Computed values

Formula; Symmetry; Theory; Magnetisation [T]; Spin polarisation at Fermi level [%]
Be13 Eu1; Fm-3c; r²SCAN; 0.60; 57
Cr1 Mn1 Ni4 Sn2; R-3m; r²SCAN; 0.90; -14